DFT results

At the ωB97X-D3(BJ) level, gaseous [(CuBr)2]⁺ (doublet, cation of: copper monobromide dimer) shows a partial charge per Cu atom (Hirshfeld) of 0.56 e, a partial charge per Br atom (Hirshfeld) of -0.06 e, a Hirshfeld spin density on each copper atom of 0.27 and a Hirshfeld spin density on each bromine atom of 0.23.